{"formula": "monoclinic ZnHgCdMgO4", "sg": "Cm", "xc": "HSE", "remark": "doubtful: it includes the strain energy of another functional's geometry", "enthalpy of mixing ΔH_mix from the Cm end members MgCd2ZnO4 and MgHg2ZnO4 [meV per atom]": -0.525}